crystal  system  theory  remark  κ_lat(200 K) [W m-1 K-1]  κ_lat(400 K) [W m-1 K-1]  κ_lat(600 K) [W m-1 K-1]
4H-silicon carbide  Ca(Si), 4H, Si(k) site, q = -2, defect concentration 1×10²⁰ cm⁻³, free-carrier scattering neglected, directionally averaged  HSE06 (partly with r²SCAN force constants) + T-matrix and Boltzmann transport  the same calculation in r2SCAN missed its lab check on dopants that give free carriers; the defect's scattering is probably a little low; from a small supercell, whose images affect the defect strongly  313  142  97.2